* Sr6Cr2Ge3WO18 [P-3m1]: HSE06 hybrid DFT calculated least direct gap 3.21 eV